Computed values

We ran PBE on a 2D form of Cd2MgZnCl8 and found that its mixing energy relative to isostructural CdZnCl4 and CdMgCl4 sheets is 0.673 meV atom⁻¹. We ran PBE on Ga4P2AsSb (R3m) and found that its volume per atom is 23.7 Å^3/atom. When VW2NbS8 (Pmm2) is calculated with PBE+D3(BJ) (remark: doubtful), the spin polarization ratio near the Fermi energy is -4.57 % and the max. atomic spin moment m_s is 0.230 μB. We ran PBEsol on a neutral H interstitial in Co3In2S2 (R-3m) (28-atom cell, from the pure elements) and found that its defect formation enthalpy ΔH_f is 0.01 eV.